Task: estimate the r²SCAN result for Ag3ZnIn in P-1.
Answer: net moment 0.00 μB/atom

Task: estimate the r2SCAN+rVV10 result for KSc3S5 in C2/m, #12.
Answer: net moment 0.00 μB/atom

Task: estimate the r2SCAN+rVV10 result for Rb2Cu2ZrTe4 in C222, #21.
Answer: net moment 0.00 μB/atom

Task: estimate the r²SCAN result for CaHg2O2 in P63/mmc.
Answer: net moment 0.00 μB/atom

Q: What does r²SCAN give for ZnGa2GeAsP3 in Cmc21?
A: The net moment is 0.00 μB/atom.

Task: estimate the r2SCANh result for Cs7CuSn8I8O48 in P3, #143.
Answer: net moment 0.00 μB/atom

Task: estimate the r2SCANh result for CsCa8Ga9Ta2Si6TeO42 in P1, #1.
Answer: net moment 0.00 μB/atom

Q: What does r2SCAN+U+rVV10 give for NaCu2O4 in I41/a?
A: The net moment is 0.14 μB/atom.

Q: What does r²SCAN give for FeRh2Cu in Fm-3m, #225?
A: The net moment is 0.00 μB/atom.

Task: estimate the r²SCAN result for La6Ti5TcSb5AsO36 in C2, #5 (remark: the magnetic order is undecided).
Answer: net moment 0.06 μB/atom

Q: What does r²SCAN give for Ni4GeTe7 in P3m1, #156?
A: The net moment is 0.00 μB/atom.

Q: What does r²SCAN give for Ru3Ir in Pm-3m, #221?
A: The net moment is 0.00 μB/atom.